With rev-vdW-DF2, we obtain for Al(iPr-amd)I adsorbed on Al-terminated Ni2Al3(10-11) (iPr-amd: N,N'-diisopropylacetamidinate) (remark: some starts fell apart, so it may be short-lived) a max. C-N bond length (adsorbate) of 1.57 Å and an intra-adsorbate Al–I bond length of 2.58 Å.